When the $\mathrm{In_{Zn}}$–$\mathrm{Li_{Zn}}$ complex in zinc monoselenide (charge 0, atom: Li with 4 Se at 2.45 to 2.49 Å, part of the defect) is calculated with r2SCAN, the ground-state Bader charge of Li is 0.84 e.